Crystal & Symmetry & System & Theory & Remark & Surface energy [J/m2] \\
\hline
BiSe$_5$Y$_6$(010) & C2/m & film thickness 12.3 Å & r²SCAN & - & 0.90 \\
Cu$_4$Sc$_3$Si$_2$(10$\bar{1}$0) & P$\bar{6}$2m & film thickness 16.4 Å & MACE-MPA-0 (machine-learned potential) & - & 1.67 \\
CaZr4Zn5 & P4/mmm & (101) surface, 9.9 Å film & GGA-PBEsol & - & 1.74 \\
MgPb$_2$Se$_4$Sn(010) & C2/m & film thickness 6.3 Å & GGA-PBEsol & - & 0.56 \\
ScCuSe2 & P3m1 & (11-20) surface, 3.9 Å film & r²SCAN & - & 0.44 \\
GeHfNi(010) & Pnma & film thickness 5.7 Å & DFT-LDA & doubtful: it includes the strain energy of another functional's geometry & 2.55 \\
In$_8$Sr(100) & I4/mmm & film thickness 19.6 Å & r²SCAN & doubtful: the cells may differ in a second way, such as a distortion that only some of them made, so their differences needn't come from the stated change & 0.33 \\
NiPRh(100) & P4/nmm & film thickness 5.2 Å & r2SCAN+rVV10 & - & 2.23 \\
BaCaGe(100) & Pnma & film thickness 17.0 Å & r²SCAN & - & 0.91 \\
RuSiTa(010) & Pnma & film thickness 3.8 Å & r2SCAN+SOC & doubtful: it includes the strain energy of another functional's geometry & 2.70 \\
H-phase AlNTi$_2$(10$\bar{1}$0) & - & film thickness 5.1 Å & GGA-PBEsol & - & 2.57 \\
Pt4Cu3Al3 & P3m1 & (11-20) surface, 6.2 Å film & GGA-PBEsol & - & 1.55 \\
GeS$_4$Sc$_5$(001) & I4/m & film thickness 10.4 Å & r2SCAN-L & doubtful: it includes the strain energy of another functional's geometry & 0.66 \\
Co4PtNi4 & I4/mmm & (110) surface, 5.3 Å film & r²SCAN & - & 2.62 \\
IrOY$_3$(100) & Cmcm & film thickness 3.7 Å & GGA-PBEsol & - & 0.93 \\
MgTiZr$_2$(110) & P4/mmm & film thickness 6.4 Å & r²SCAN & - & 1.61 \\
MoNiTi$_4$(110) & P4/mmm & film thickness 4.4 Å & SevenNet-0 (machine-learned potential) & - & 1.93 \\
AuCa$_2$Mg(110) & P4/mmm & film thickness 7.6 Å & sX-LDA & doubtful: it includes the strain energy of another functional's geometry & 0.63 \\
SrZn2In & R3m & (11-20) surface, 6.6 Å film & HSE & doubtful: it includes the strain energy of another functional's geometry & 0.67 \\
AsLaZr(001) & P4/nmm & film thickness 8.2 Å & HSE & doubtful: it includes the strain energy of another functional's geometry & 0.65 \\
La2AsTe & R-3m & (11-20) surface, 11.0 Å film & optB88-vdW & doubtful: it includes the strain energy of another functional's geometry & 1.08 \\
InSY$_3$(100) & Cmcm & film thickness 7.8 Å & GGA-PBEsol & - & 1.23 \\
AlInS$_2$(010) & Ima2 & film thickness 18.0 Å & GGA-PBEsol & - & 0.45 \\
HfTiMo2N4 & C2/m & (010) surface, 5.8 Å film & HSE & doubtful: it includes the strain energy of another functional's geometry & 2.03 \\